First-principles data

lutetium copper oxide (LuCuO2) [#166] | r2SCAN | volume per atom: 14.5 Å3/atom
4Hb-TaS2 [P63/mmc] | rev-vdW-DF2 | ΔEf: -1.13 eV atom⁻¹; vs experimental value: TaS2 (hexagonal): formation enthalpy = -354 kJ/mol (298 K)
Y2Rh3Ga5 intermetallic [#72], (211) face | r2SCAN | γ_surf: 1.51 J/m^2
Sm2TlH2 [I4/mmm] | r2SCAN, from the optical spectrum | free-carrier plasma frequency ωp: 3.51 eV